DFT results

HSE06 gives Bi substituting for Pb in Pb2AlNbO6 [Fm-3m] (1 in 8) a substitution energy E_sub of 1.7 eV.